AgFeSnSe<sub>4</sub> (silver iron tin selenide) (Imma, no. 74), +2% biaxial strain in the (001) plane | SevenNet-0 (machine-learned potential) | cell volume per atom: 23 Å^3/atom
Sc5CuSe6S2 (R3m) | DFT (r2SCAN) | cell volume per atom: 24 Å^3/atom